formula  space group  case  functional  remark  result
WMoSSe₃  Pmc2₁, No. 26  -  r2SCAN+D3(BJ)  -  volume 19.9 A^3/atom
IrCo₅Al₂  Amm2, No. 38  neutral Al antisite on the Co site (site 1 of 3), 32-atom cell  r2SCAN  -  mean outward relaxation of the nearest neighbours around the defect 0.017 Å; displacement d_max of the most displaced host atom 0.569 Å
K₅AuCl₄  C2/m, No. 12  Ba-for-K substitution (next to 6 Cl), 1 in 25  HISS  doubtful: the run may have ended in a false, metastable or unconverged electronic or spin state  computed largest energy gap near the Fermi level 3.314 eV; total magnetic moment per cell 1 μ_B; maximum site-projected spin moment 0.070 μ_B
CeCrS₃  Pnma, No. 62  -  r2SCAN  -  net spin moment 0.78 μB/atom
Li₂CaY₃S₆  C2/m, No. 12  -  r2SCAN  -  calculated density 3.376 g/cm3; ⟨dNN⟩ 2.739 Å; cell parameter a 6.752 Å; b 11.70 Å; c lattice constant 6.774 Å; β angle of the conventional unit cell 109.4 deg
HfTi3N4  I4/mmm  B substituting for N (next to 1 Hf and 5 Ti), 1 in 16  r2SCAN  -  substitution energy 2.37 eV
B₂CV₆  R-3, No. 148  -  PBEsol  doubtful: the cell and its end members may not have kept one structure  mixing energy relative to CV₂ and BV₂ in the P-3m1 structure 4.576 meV per atom
HfZrMoZn  F-43m, No. 216  neutral Hf vacancy, 32-atom cell  r2SCAN  -  near-Fermi-level density of states (DOS, window half-width ≈ 0.4 eV) 0.781 states/eV per atom
NiCuAl (0 1 0)  Cmcm, No. 63  11.7 Å film  HSEsol  -  work function φ 4.72 eV
Mg6VCrO8  P4/mmm  neutral O vacancy (next to 2 Cr and 4 Mg), 32-atom cell, from the pure elements  PBEsol  -  defect formation energy 5.45 eV
Sr4Ru2CoNiSi4  I-42m  -  HSE12s  -  volume 24.0 A^3/atom
PdAl₄Si  R-3m, No. 166  Ga-for-Al substitution (4-fold site), 1 in 16  LDA  doubtful  near-Fermi-level density of states (DOS, window half-width ≈ 0.4 eV) 0.340 states/eV per atom
BaSrCd2Cr4O16  P-4m2  -  HSE06  -  calculated density 4.243 g/cm3; ⟨dNN⟩ 1.771 Å; cell parameter a 7.407 Å; c lattice constant 6.519 Å; avg. distance from Sr to its 8 NNs 2.556 Å; avg. distance from Ba to its 8 NNs 2.604 Å
K₂NaNbO₄  I-4, No. 82  -  PBEsol  -  elastic tensor component C33 28.73 GPa; elastic tensor component C44 19.66 GPa; Poisson's ratio (Voigt–Reuss–Hill average) 0.359; polycrystalline P-wave velocity 4.007 km s⁻¹; transverse acoustic velocity vT in polycrystalline form 1.880 km s⁻¹; θD from the mean sound velocity 236.4 K
AuCu2  I41/amd  (001) surface, 11.5 Å film  HSE06  doubtful: it includes the strain energy of another functional's geometry  surface energy per unit area 1.04 J m⁻²
B₃P₂As  Pmm2, No. 25  Ge-for-B substitution (site 2 of 4), 1 in 12  HSE06  -  computed largest energy gap near the Fermi level 1.395 eV; computed gap between the highest occupied and lowest unoccupied levels 0.000 eV
LuSBr  Pmmn, No. 59  neutral interstitial H atom, 24-atom cell  HLE17  -  total magnetic moment per cell 1 μ_B; maximum site-projected spin moment 0.283 μ_B
Hf2PSe2  R-3m  -  r2SCAN+D3(BJ)  -  computed Eg 0.00 eV
B5P2AsBiSb  P1  -  HLE16  -  CBM effective mass 0.33 m₀
ordered CdS₀.₅Te₀.₅  R3m, No. 160  neutral Cd antisite on the Te site (site 2 of 4), 48-atom cell, from the pure elements  HSE06  doubtful: it includes the strain energy of another functional's geometry  defect formation energy 3.47 eV
ordered Zr₀.₇₅Ti₀.₂₅N  I4/mmm, No. 139  -  r2SCAN+SOC  -  near-Fermi-level density of states (DOS, window half-width ≈ 0.4 eV) 0.385 states/eV per atom
CsCaI₃  R-3c, No. 167  neutral I vacancy, 30-atom cell  r2SCAN  -  total magnetic moment per cell 1 μ_B; maximum site-projected spin moment 0.089 μ_B
RaSb₂O₆ (11-20)  P-31m, No. 162  8.0 Å film  HSE06  -  ⟨dNN⟩ 2.015 Å; film thickness t from the outermost nuclear positions 7.525 Å; minimum distance between any two atoms 1.834 Å
Ba₂CN₂I₂ (0 1 0)  C2/m, No. 12  7.1 Å film  HISS  -  E_vac − E_VBM 5.97 eV